Calculated properties

formula; space group; theory; result
LaPd7; No. 225; r2SCAN; "interband ε2 (0.5 eV) 103; interband ε2 (0.75 eV) 66; interband ε2 (1 eV) 42; interband ε2 (1.25 eV) 22; interband ε2 (1.5 eV) 18; interband ε2 (2 eV) 12"
Li2Pd; No. 191; r2SCAN; "interband ε2 (3 eV) 8.9; interband ε2 (5 eV) 2.3"